crystal	space group	experimental value	functional	result
CuO	C2/c, no. 15	-	r2SCANh	total magnetic moment per atom 0.00 μB per atom
In<sub>2</sub>GeO<sub>2</sub>	P2<sub>1</sub>, no. 4	-	DFT-r2SCAN	E<sub>f</sub> -1.11 eV per atom
B2 RuAl	Pm-3m	density 7.87 g/cm³ (CsCl type (B2), theoretical density)	DFT-r2SCAN	crystal density 8.02 g/cm³; atomization energy per atom 5.66 eV per atom; electronic DOS g(E<sub>F</sub>) 0.772 per eV per atom
NiAl<sub>5</sub>O<sub>6</sub>(OH)<sub>6</sub>	Pmn2<sub>1</sub>, no. 31	-	r2SCAN+U	theoretical band gap E<sub>g</sub> 0.89 eV
CaAl2S4	Pc	-	r2SCANh	total magnetic moment per atom 0.00 μB per atom
Sc<sub>3</sub>Se<sub>5</sub>	C2, no. 5	-	r2SCAN+rVV10	mean atomic volume 23.9 A^3/atom
GeSi3	R-3m	-	DFT-r2SCAN	E<sub>f</sub> 0.01 eV per atom
InZr<sub>2</sub>SiN<sub>5</sub>	P2/c, no. 13	-	DFT-r2SCAN	crystal density 5.90 g/cm³; energy above the lowest-energy combination of other phases 31 meV per atom; atomization energy per atom 5.97 eV per atom
MgCoNi	Imma, no. 74	-	DFT-r2SCAN	crystal density 5.96 g/cm³; energy above the lowest-energy combination of other phases 31 meV per atom; atomization energy per atom 3.76 eV per atom; electronic DOS g(E<sub>F</sub>) 0.52 per eV per atom
Ni2HfO5	Cmcm	-	r2SCAN+U	maximum local magnetic moment 1.20 μ_B; saturation magnetization 0.25 T; absolute spin polarisation at the Fermi level 100 %; energy gain of the FM state over the most stable alternative spin configuration 21 meV per magnetic atom
Zr<sub>2</sub>O<sub>4</sub>(CO<sub>2</sub>)	R-3m, no. 166	-	r2SCAN+rVV10	total magnetic moment per atom 0.00 μB per atom
Cu<sub>2</sub>SiO<sub>5</sub>	P2<sub>1</sub>, no. 4	-	DFT-r2SCAN	E<sub>f</sub> -1.37 eV per atom